First-principles data

Calculations on trigonal In2SeS (space group P-3m1) (P3m1 order with 0% unlike pairs) with PBE+D3(BJ) yield an energy relative to the P-6m2 order with 33% unlike pairs of -0.720 meV/atom. With PBE+D3(BJ), we obtain for Al2SeS (space group P3m1) (P3m1 order with 0% unlike pairs) an energy relative to the P-6m2 order with 33% unlike pairs of -0.143 meV/atom. With PBE, we obtain for hexagonal TaAsCl (space group P6_3mc) (remark: doubtful: it includes the strain energy of another functional's geometry) an energy relative to the P-6m2 order with 33% unlike pairs of -61.55 meV/atom. With PBE+D3(BJ), we obtain for trigonal Ga2SeS (space group P3m1) (P3m1 order with 33% unlike pairs) an energy relative to the P-6m2 order with 33% unlike pairs of 0.078 meV/atom. With SCAN, we obtain for trigonal ScTaInC (space group P3m1) (P3m1 order with 17% unlike pairs) (remark: doubtful: it includes the strain energy of another functional's geometry) an energy relative to the P-6m2 order with 33% unlike pairs of 40.44 meV/atom.